DFT results

Q: What does DFT-PBE give for B substituting for C (BC) (next to 6 Nb) in trigonal AlNbHfC (P-3m1) (1/8 substitution)?
A: The lattice parameter a is 3.200 Å, the unit-cell edge length c is 14.19 Å, the average distance from the dopant site to its 6 nearest neighbors is 2.239 Å and the relative change in volume per atom is 0.565 %.

Q: What does DFT (LDA) give for Hf substituting for Lu in GeLuScTiO6 (R3) (1 in 4)?
A: The lattice parameter a is 5.276 Å, the unit-cell edge length c is 14.69 Å, the average distance from the dopant site to its 6 nearest neighbors is 2.097 Å and the relative change in volume per atom is -0.720 %.